Formula  Symmetry  Case  Functional  Remark  Result
Sn$_2$Ge$_5$Si$_5$  P1  applied [010]–[001] shear of +2.25%  PET-OMAD-S (machine-learned potential)  -  E$_{strained}$ − E$_{unstrained}$ 0.909 meV/atom; shearing stress 0.555 GPa
Re$_3$B  Cmcm  (001) plane strained biaxially by -1.5%  r2SCAN meta-GGA  doubtful  E$_{strained}$ − E$_{unstrained}$ 10.33 meV/atom
SiGe  Pmma  +3% biaxial strain in the (010) plane, other dimensions held  GFN1-xTB (tight binding)  -  E$_{strained}$ − E$_{unstrained}$ 21.00 meV/atom; avg. in-plane stress (+ = tension) 4.423 GPa
AlF3  Pm-3m  -3% biaxial strain in the (001) plane, other dimensions held  DFT-LDA  -  E$_{strained}$ − E$_{unstrained}$ 29.00 meV/atom; avg. in-plane stress (+ = tension) -13.87 GPa
Mo$_2$CoNiSi$_2$  R$\bar{3}$m  (0001) plane strained biaxially by -1%  MACE-MPA-0 (machine-learned potential)  doubtful: it relaxed to a cell whose proportions differ from the given one's by over 8%  E$_{strained}$ − E$_{unstrained}$ 0.969 meV/atom; avg. in-plane stress (+ = tension) -1.065 GPa
W$_2$TeO$_9$  P4/mmm  (001) plane strained biaxially by +1%  PET-OMAD-S (machine-learned potential)  -  E$_{strained}$ − E$_{unstrained}$ 4.776 meV/atom; avg. in-plane stress (+ = tension) 5.272 GPa
Nb5C2N3  Immm  +1.2% biaxial strain in the (001) plane  PET-OMAD-S (machine-learned potential)  -  E$_{strained}$ − E$_{unstrained}$ 4.848 meV/atom; avg. in-plane stress (+ = tension) 5.845 GPa
Ni$_2$Al$_5$  I4/mmm  +1.2% [110] uniaxial strain  DFT (PBEsol)  doubtful  E$_{strained}$ − E$_{unstrained}$ 0.614 meV/atom
WTiO$_4$  P$\bar{4}$2$_1$m  +4.5% (001) biaxial strain, out-of-plane dimension fixed  DFT (PBEsol)  -  E$_{strained}$ − E$_{unstrained}$ 67.76 meV/atom; avg. in-plane stress (+ = tension) 20.23 GPa
CoAl  P2$_1$3  (111) plane strained biaxially by +4.5%  PET-MAD-S 1.6 (machine-learned potential)  -  E$_{strained}$ − E$_{unstrained}$ 44.21 meV/atom; avg. in-plane stress (+ = tension) 12.48 GPa
ordered InP$_{0.5}$As$_{0.5}$  Pmm2  (001) plane strained biaxially by +1.5%  PET-OMAD-S (machine-learned potential)  -  E$_{strained}$ − E$_{unstrained}$ 2.764 meV/atom; avg. in-plane stress (+ = tension) 1.086 GPa
CuSnO2  -  sheet, +1.5% biaxial strain in its plane  DFT (PBEsol)  -  E$_{strained}$ − E$_{unstrained}$ 5.183 meV/atom; mean in-plane stress (σ$_{xx}$ + σ$_{yy}$)/2 (negative in compression) 1.484 N/m
LuTaO4  P2/c  -1.5% uniaxial strain along [100]  MACE-MPA-0 (machine-learned potential)  -  E$_{strained}$ − E$_{unstrained}$ 1.428 meV/atom; σ (uniaxial, tension positive) -2.349 GPa
Na$_2$LiF$_3$  P$\bar{3}$m1  (0001) plane strained biaxially by -2%  DFT (PBE)  -  E$_{strained}$ − E$_{unstrained}$ 3.780 meV/atom; avg. in-plane stress (+ = tension) -2.272 GPa
Sr$_2$GaTaO$_6$  I4/m  (001) plane strained biaxially by +1%  PET-OMat-S+D3(BJ) (machine-learned potential)  -  E$_{strained}$ − E$_{unstrained}$ 1.905 meV/atom; avg. in-plane stress (+ = tension) 2.411 GPa
Hg$_3$STe$_2$  P3m1  -0.75% [0001] uniaxial strain  PET-OMAD-S (machine-learned potential)  -  E$_{strained}$ − E$_{unstrained}$ 0.290 meV/atom; σ (uniaxial, tension positive) -0.401 GPa